formula	symmetry	functional	ε′(633 nm)	ε″(633 nm)
YNi4Cu	P-6m2	r²SCAN	-8.4	23
tetragonal TiVCu	P4/nmm	r²SCAN	7.5	28